First-principles data

MACE-MPA-0 (machine-learned potential) run on tetragonal PbInLu6C2 [P4/mmm], superlattice with a 2 + 2 repeat finished: ΔEf = -0.61 eV/atom
DFT-PBEsol run on monoclinic PtYSiGe [C2/m], superlattice with a 2 + 2 repeat finished: ΔEf = -0.94 eV/atom
SCAN run on cubic Mo3Ta [Fm-3m] (remark: doubtful: it includes the strain energy of another functional's geometry) finished: ΔEf = -0.13 eV/atom
MACE-MPA-0 (machine-learned potential) run on hexagonal MoTaC2 [P-6m2], superlattice with a 4 + 4 repeat finished: ΔEf = -0.15 eV/atom
DFT-PBEsol run on orthorhombic Co2TiHfB6 [Amm2], superlattice with a 1 + 1 repeat finished: ΔEf = -0.78 eV/atom
SCAN run on tetragonal CaSrRb2As2 [P-4m2] finished: ΔEf = -0.95 eV/atom
SevenNet-0 (machine-learned potential) run on monoclinic PdNiMgSrSi2 [P2/c], superlattice with a 2 + 2 repeat finished: ΔEf = -0.57 eV/atom
DFT-HSE06 run on cubic Pd2HfCd [Fm-3m] finished: ΔEf = -0.73 eV/atom
SevenNet-0 (machine-learned potential) run on epsilon-TaN [P-62m] finished: ΔEf = -0.99 eV/atom; vs measured: TaN (phase not stated): formation enthalpy -58.2 kcal/mol (298 K)
DFT (LDA) run on ZrNbC [P-3m1], 2 + 2 superlattice (remark: doubtful: it includes the strain energy of another functional's geometry) finished: ΔEf = -0.58 eV/atom
DFT-PBEsol run on orthorhombic ZrPbO3 [Amm2] finished: ΔEf = -2.54 eV/atom
DFT-r2SCAN run on monoclinic CuAuCs2Se2 [C2/m] finished: ΔEf = -0.89 eV/atom
DFT-PBEsol run on Nb2CrRh [P4/mmm] finished: ΔEf = -0.18 eV/atom
PET-OMat-S (machine-learned potential) run on orthorhombic RhIrW2 [Pmma], superlattice with a 1 + 1 repeat finished: ΔEf = -0.25 eV/atom
DFT-PBEsol run on orthorhombic ordered Hf1.5Ti1.5Al [Pmm2], superlattice with a 1 + 1 repeat finished: ΔEf = -0.21 eV/atom
DFT-PBEsol run on rhombohedral Al2PtIr [R-3m], superlattice with a 4 + 4 repeat finished: ΔEf = -0.92 eV/atom
DFT-PBEsol run on monoclinic Al2PtPdLaAg [P2/c], superlattice with a 2 + 2 repeat finished: ΔEf = -0.78 eV/atom
DFT-PBEsol run on orthorhombic Cu2Pd3Sb [Cmmm] finished: ΔEf = -0.26 eV/atom
MACE-MPA-0 (machine-learned potential) run on orthorhombic CoSeS [Pmn2_1] finished: ΔEf = -0.32 eV/atom
RPA@r²SCAN run on orthorhombic Pt2Nb [Immm] finished: ΔEf = -0.76 eV/atom
mBEEF run on monoclinic HgZnBa2O4 [P2_1/m], superlattice with a 2 + 2 repeat (remark: doubtful: it includes the strain energy of another functional's geometry) finished: ΔEf = -2.04 eV/atom
DFT-r2SCAN run on orthorhombic Ni5Cu5Mn2 [Pmc2_1], superlattice with a 2 + 2 repeat finished: ΔEf = 0.00 eV/atom
RPA@r²SCAN run on tetragonal Al2IrCoBe8 [P-4m2], superlattice with a 1 + 1 repeat finished: ΔEf = -0.46 eV/atom
SevenNet-l3i5 (machine-learned potential) run on MoNi3 [Pm-3m] finished: ΔEf = -0.02 eV/atom